With HSE06, we obtain for CsInTe$_2$ (C2/c) a theoretical energy band gap of 2.25 eV. Experimentally, CsInTe2 (I4/mcm) has a band gap of 2.16 eV.